Within HSE06 on r2SCAN geometries, an In atom (bonded to 6 O at 2.12 to 2.31 Å) in In-Ga-Zn oxide (amorphous, 2:1:1 metal atomic ratio) (pristine, quenched model 6) (remark: such values missed their lab check, which had only other elements; a learned potential made the glass) is found to have a ¹¹⁵In C_Q of 211 MHz. a shorted capacitor of polar (Pca21) Hf0.5Zr0.5O2 (111) between Ru(0001) electrodes (6 cation planes thick, ordered alloy, hcp Ru strained to fit the film, abrupt single-domain model, polarization counted from cubic fluorite, with 1/2 O added and 1/2 H added for each outermost cation at its top interface, polarized away from the top interface) was studied in r2SCAN+rVV10 (remark: not checked against measurements), where its ΔΦBn (top interface, vs. stoichiometric interface) equals 0.52 eV. methyl alcohol adsorbed on an uncovered ruthenium (0001) surface (associative (non-dissociative) adsorption at 0.99 nm⁻²) was studied in vdW-DF2 (remark: the same calculation in r2SCAN+rVV10 missed its lab check), where its energy of adsorption, negative when adsorption is favorable equals -0.58 eV. Within ωB97M-V/SMD//B3LYP-D4 with no outer waters, [ZnCl(H2O)5]⁺(aq) (singlet state, octahedral geometry) is found to have a WBI(Zn–Cl) of 0.24, a smallest Zn–O(water) Wiberg bond index (WBI) of 0.09 and a max Wiberg BO for Zn–aqua bonds of 0.10. The vacancy-mediated jump of one Mg solute atom into an adjacent vacant Mo site in cubic Mo in Im-3m, No. 229 (jump vector (0.5, 0.5, 0.5) in fractional coordinates, jump length 2.73 Å) was studied in r2SCAN + a wind-force scattering model (remark: this method missed its lab check; the calculated sign isn't robust; its sign is often wrong in transition metals), where its wind effective charge–resistivity product K for current along the hop direction (negative if the atom is pushed with the electrons) equals 19 micro-ohm cm. Within ωB97M-V/SMD//B3LYP-D4, the first intermediate in the aqueous cleavage of the Al-O bond of Al(OH)2(H2O)-OSi(OH)3 (a cluster model of a silicate of Al) by HF with H3O⁺ (3 further explicit waters, etchant at 1 mol/L, its parts already together, a path on which the metal first binds the new group; at this point: with the bond whole and a new group other than water on the metal) is found to have a WBI(Al–O_leaving) of 0.49, an IAO partial charge of the central Al of 1.50 e, an IAO atomic charge on the departing O atom of -1.08 e and an Al–F Wiberg index for the newly created bond of 0.48. Within rev-vdW-DF2, Zr substituting for one Al atom in the outermost atomic layer of Al-terminated θ-CuAl2(001) is found to have a height h of Zr above the top atoms of the bare surface of 0.04 angstrom, an off-centre displacement of the zirconium atom of 0.73 angstrom, a distance from the zirconium atom to its nearest copper neighbor of 2.79 angstrom, a distance from the zirconium atom to its nearest aluminum neighbor of 2.81 angstrom, a q_Bader(Zr) of 0.92 e and a maximum relaxation distance of any host atom of 1.05 angstrom. O-precovered Rh(111) (9.9 × 10¹⁴ O cm⁻²): N2* → 2 N* (periodic surface cell of 1.01 square nanometres) was studied in rev-vdW-DF2 (remark: the barrier may be too high, as the path starts above the reactants' lowest state; the layer rearranges into a higher form than its reference, and a lower one may exist; the search may have missed a lower arrangement of the layer), where its N–N separation in the transition state of the bond undergoing scission equals 1.78 angstrom, its ν_imag of the transition state (magnitude, slab frozen) equals 606 cm-1, its transition-state net Bader charge of the adsorbate equals -0.90 e and its zero-point energy correction to the forward activation energy equals -0.02 eV. SiCl2 on an a-Al2O3 surface with an OH density of 7.2 nm⁻² (associative (non-dissociative) adsorption at 0.90 nm⁻²) was studied in HSE06-D3//r2SCAN+rVV10 (remark: not checked against measurements; one small patch, and a learned potential made the glass; the surface is metastable, as it has a lower form; at best metastable, as a reacted form is lower in r2SCAN+rVV10; a bond of the surface opens), where its energy of adsorption, negative when adsorption is favorable equals -2.04 eV. Within B2GP-PLYP-D3(BJ)//ωB97X-D3(BJ), the gas-phase dissociative electron attachment e⁻ + SnH2(NCMe) → SnH2⁻ + MeCN (NCMe: acetonitrile) (remark: not checked against measurements) is found to have a thermodynamic threshold energy at 0 K of -0.49 eV. Within r2SCAN on HSE06 geometries, the N_O defect in bixbyite In2O3 in Ia-3, No. 206 (charge +3, spin 1, about C1 symmetry, nucleus: In with 5 O at 2.09 to 2.17 Å, 2.58 Å from the atom with the most spin) is found to have an indium-115 quadrupole coupling constant eQV_zz/h of 196 MHz and a Voronoi spin population of the atom of 0.012 electrons. an interstitial O2 molecule in amorphous InGaZnO4 of low density (5.53 g/cm³) (at a site beside a void where it rests at charge 0 as a triplet O2 molecule, with O bonded to no metal, and O bonded to no metal, Fermi level at the conduction band minimum, against O2 gas) was studied in DD-PBE0 (remark: a learned potential made the glass; not checked against measurements, and a related check on crystals missed; without dispersion; one site in one model), where its charged-state formation energy (q = 0) equals 0.24 eV, its charged-state formation energy (q = -1) equals -0.37 eV and its charged-state formation energy (q = -2) equals -0.62 eV.